First-principles data

| crystal | case | method | remark | closest N(ads)–Ru(surf) contact [Å] | longest N-H bond length in the adsorbate [Å] |
|---|---|---|---|---|---|
| NH3 adsorbed on Ru(10-15) precovered with 0.6 cymene per nm² | 1.69 nm² cell, cymene: p-cymene | rev-vdW-DF2 | the search may have missed a lower arrangement of the layer | 2.19 | 1.03 |